Simulation summary

formula & system & functional & remark & mean initial-state ΔE$_B$(O 1s) relative to the same atoms with no defect [eV] \\
\hline
amorphous InGaZnO4 & 12 non-hydroxyl O atoms (those within 4 Å of the defect) at interstitial H (charge -1; as a hydroxyl; nearest metals Ga at 2.2 Å, Zn at 2.3 Å, Ga at 2.7 Å, Ga at 2.7 Å and In at 3.0 Å) & DFT (r2SCAN) & not checked against measurements; a learned potential made the glass; metals trap two of the electrons, and in HSE06 such forms are almost never as stable as charge +1; without the cell's charged background, about 0.2 eV higher per unit of positive charge & -0.11 \\